First-principles data

Crystal	Space group	System	Method	Remark	Result
Ga2Al3As5	R3m	-	PET-OMAD-S (machine-learned potential)	-	Voigt–Reuss–Hill shear modulus 36.68 GPa; Hill Young's modulus EH 92.79 GPa; elastic tensor component C11 122.4 GPa; elastic tensor component C12 41.67 GPa; elastic tensor component C13 33.34 GPa; elastic tensor component C33 130.3 GPa
Sc2AlN3	P-3m1	+1.6% uniaxial strain along [0001], other dimensions held	GGA-PBEsol	-	mean nearest-neighbor separation 2.166 Å; shortest Al–X distance (X in the first shell) 2.114 Å; maximum distance from Al to its first-shell neighbors 2.114 Å
tetragonal Mg2ZrTiO6	I4mm, No. 107	-	MACE-MPA-0 (machine-learned potential)	-	lowest zone-center optical phonon frequency (negative if imaginary) -123.9 cm^-1
monoclinic Cu2InAlO4	C2/m, No. 12	+0.5% equibiaxial strain in (001)	SevenNet-0 (machine-learned potential)	without LO-TO splitting	highest Γ-point phonon frequency 663 cm^-1
rhombohedral RuCo2PtSi8	R3m, No. 160	-	GGA-PBE	-	cell volume per atom 14 Å^3/atom
Al2Cu	C2/m	+1% biaxial strain in the (001) plane, other dimensions held	GGA-PBE	-	DOS within ~0.2 eV of EF 0.288 states/eV per atom
monoclinic SnSi6Ge7	C2, No. 5	-	HSE06@PBE	-	calculated direct band gap 1.448 eV
monoclinic AlSbP2Br2	P2/m, No. 10	under an applied pressure of 1 GPa	GGA-PBEsol	-	cell volume per atom 23 Å^3/atom